Computed values

We ran r2SCAN-D4//ωB97X-D3(BJ) on the gas-phase dissociation TaCl4 → TaCl3 + Cl (remark: not checked against measurements; a ground state's spin is unsure) and found that its bond dissociation energy at 0 K is 4.44 eV.
When the dissociation of MoCl5(SH) into MoCl4(SH) and Cl in the gas phase is calculated with B2GP-PLYP-D3(BJ)//ωB97X-D3(BJ) (remark: not checked against measurements), the bond dissociation energy at 0 K is 1.42 eV.
We ran r2SCAN-D4//ωB97X-D3(BJ) on the gas-phase dissociation SeHF → SeF + H (remark: not checked against measurements) and found that its bond dissociation energy at 0 K is 3.03 eV.
When the gas-phase dissociation Pt(PMe3) → Pt + PMe3 is calculated with ωB97M-V//ωB97X-D3(BJ) (remark: not checked against measurements; unsure, as CCSD(T) disagrees; includes a large, rough spin-orbit shift; a ground state's spin is unsure), the bond dissociation energy at 0 K is 2.88 eV.
When the gas-phase dissociation Rh(acac)2 → Rh(acac) + acac (acac: acetylacetonato) is calculated with B2GP-PLYP-D3(BJ)//ωB97X-D3(BJ) (remark: not checked against measurements; a ground state's spin is unsure), the bond dissociation energy at 0 K is 4.19 eV.
We ran ωB97M-V//ωB97X-D3(BJ) on the dissociation of GeHF into GeH and F in the gas phase (remark: not checked against measurements) and found that its bond dissociation energy at 0 K is 5.28 eV.
When the dissociation of AsOCl into AsCl and O in the gas phase is calculated with PBE0-D3(BJ)//ωB97X-D3(BJ) (remark: not checked against measurements), the bond dissociation energy at 0 K is 4.98 eV.
We ran ωB97M-V//ωB97X-D3(BJ) on the gas-phase dissociation BMe2(NEtMe) → BMe(NEtMe) + CH3 (remark: not checked against measurements) and found that its bond dissociation energy at 0 K is 4.42 eV.